Calculated properties

thermal ALD of TiSi2 on Si/Ti-terminated C54-TiSi2(131) (axes a < b < c) from Ti(N(CH3)2)2Cl2, then SiH3Cl, doses: 10 Pa for 2 s then 100 Pa for 10 s, with 5 s purges; a mean-field microkinetic model on RPBE//rev-vdW-DF2 (worse than guessing on published processes) (remark: this model missed its lab check; growth from the precursor alone may be false; the model has no sink for the precursor's carbon, so any that stays limits growth; saturation is unsure, as dense layers rebuild the surface; no growth of TiSi2; that may be false, as this functional puts deposition too far uphill); net Si gain per ALD cycle at a substrate temperature of 100 °C 0.00 atoms/nm²; net Ti gain per ALD cycle at a substrate temperature of 100 °C 0.00 atoms/nm²; net Si gain per ALD cycle at a substrate temperature of 200 °C 0.00 atoms/nm²; net Ti gain per ALD cycle at a substrate temperature of 200 °C 0.00 atoms/nm²; net Si gain per ALD cycle at a substrate temperature of 300 °C 0.016 atoms/nm²; net Ti gain per ALD cycle at a substrate temperature of 300 °C 0.0080 atoms/nm²
thermal ALD of Ti5Si3 on Si/Ti-terminated Ti5Si3(0001) from TiCpCl3, then SiH3Cl, doses: 10 Pa for 2 s then 100 Pa for 10 s, with 5 s purges; a mean-field microkinetic model on optB88-vdW//rev-vdW-DF2 (worse than guessing on published processes) (remark: this model missed its lab check; the model has no sink for the precursor's carbon, so any that stays limits growth; no growth of Ti5Si3; that may be false, as this functional puts deposition too far uphill); net Si gain per ALD cycle at a substrate temperature of 100 °C 0.00 atoms/nm²; net Ti gain per ALD cycle at a substrate temperature of 100 °C 0.00 atoms/nm²